Computed values

| compound | symmetry | system | functional | remark | result |
|---|---|---|---|---|---|
| Co3Nb | R-3m | - | DFT-r2SCAN | - | lowest optical phonon at the zone centre (negative if imaginary) 133.2 cm⁻¹ |
| In3Te | R-3m | (11-20) surface, 8.2 Å film | TM | - | work function 3.97 eV |
| YNb2O6 | C2/m | (010) surface, 3.8 Å film | DFT-HSE06 | - | density of states within about 0.2 eV of the Fermi level 0.221 states/eV per atom |
| Co3TaTi2 | Imma | - | DFT-PBEsol | without LO-TO splitting | highest zone-center phonon 316 cm⁻¹ |
| Cu2MgSiS4 | I-42m | Sb at the Si position, sublattice concentration 1/4 | DFT-HSE06 | doubtful: it includes the strain energy of another functional's geometry | substitution energy 3.04 eV |
| CsK3Au2Sb2 | Pm | neutral K vacancy (site 2 of 3), 32-atom cell, from the pure elements | MACE-MPA-0+D3(BJ) (machine-learned potential) | - | formation energy 1.26 eV |
| GaAlIn10P12 | Cm | - | PET-OMat-S (machine-learned potential) | - | volume 25.4 Å³ per atom |
| Ga5P4Sb | I-4 | neutral interstitial O atom, 30 atoms per supercell, pure elements as reference | PBEsol+D3 | doubtful: it includes the strain energy of another functional's geometry | formation energy -1.51 eV |
| sulphotsumoite (Bi3Te2S) | - | Au at the Bi position (next to 3 S), sublattice concentration 1/18 | r²SCAN+rVV10 | - | substitution energy 1.62 eV |
| PtIn2 | Fm-3m | Ta substituting for In, 12.5% Ta | DFT (LDA) | doubtful: the k-mesh, or the interpolation on it, may be too coarse | density of states within about 0.4 eV of the Fermi level 0.385 states/eV per atom |
| ZrNbSb | Fmmm | - | DFT-PBEsol | - | elastic Debye temperature 277.4 K |
| Zr4Hf4Sc3 | P-1 | neutral Sc vacancy (next to 5 Hf, 2 Sc and 5 Zr), 44-atom host supercell | DFT-r2SCAN | - | density of states within about 0.4 eV of the Fermi level 1.277 states/eV per atom |